First-principles data

(111) YCoGe2 surface (Cmcm), spin polarisation off by r²SCAN -> work function 3.90 eV
Fe9Ni8Te4 (P4/m) by r²SCAN -> density 7.76 g/cm³, energy above competing phases 124 meV/atom, cohesive energy 4.21 eV/atom, states at Fermi level 0.70 per eV per atom